DFT results

Task: estimate the LAK on r²SCAN geometries result for an O atom (bonded to 1 In and 2 Zn at 1.87 to 1.99 Å) in amorphous InGaZnO4 of low density (4.75 g/cm³) (defect-free, quenched sample 2) (remark: such values missed their lab check; a learned potential made the glass; the sign means little, as η is near 1).
Answer: C_Q(¹⁷O) 5.13 MHz